When triclinic Au₂Ag₄Sn₃ [P1̄, No. 2] is calculated with PBEsol, the average DOS within approximately ±0.2 eV of the Fermi level is 0.331 states/eV per atom.

We ran PBEsol on tetragonal Rb₂CaMgSb₂ [P4̄m2, No. 115] (remark: doubtful) and found that its static k value is 12.

When Y4AgZn [P4/mmm] is calculated with MACE-MPA-0 (machine-learned potential), the mean atomic volume is 27 Å3/atom.

When Sc4Hf2TlIn [P4/mmm] (+1.5% biaxial strain in the (001) plane) is calculated with r2SCAN+SOC, the calculated energy gap is 0.0 eV.

We ran r2SCAN on orthorhombic AgAu₃Bi₄O₈ [Imm2, No. 44] and found that its mean atomic volume is 18 Å3/atom.

We ran PBEsol on orthorhombic ordered Ca₂Sn₀.₅Si₀.₅O₄ [Cmmm, No. 65] and found that its formation enthalpy is -2.8 eV/atom.

We ran rev-vdW-DF2 on trigonal Al₆Te₂Se₃S [P3m1, No. 156] and found that its calculated E_g (direct) is 1.311 eV.

When trigonal ordered Na₀.₅Li₀.₅VS₂ [P3̄m1, No. 164] is calculated with r2SCAN, the formation enthalpy is -1.3 eV/atom.

We ran PBEsol on hexagonal Sc₃Zr₃MnSb₂ [P6̄2m, No. 189] (at 2 gigapascals) and found that its average DOS within approximately ±0.2 eV of the Fermi level is 1.247 states/eV per atom, its electron spin polarization in an energy window around E_F is 4.91 % and its largest on-site spin moment is 0.418 μ_B.

We ran HSE06 on rhombohedral HfTi₃C₃Si [R3m, No. 160] and found that its calculated energy gap is 0.0 eV.

When trigonal PbGe₃C₂ [P3m1, No. 156] (biaxial ε_∥ = -0.75%, (112̄0) plane) is calculated with MS0, the mean atomic volume is 18 Å3/atom.

We ran HISS+SOC on monoclinic BaSr₂Ag₃O₆ [C2/m, No. 12] and found that its average DOS within approximately ±0.4 eV of the Fermi level is 0.120 states/eV per atom.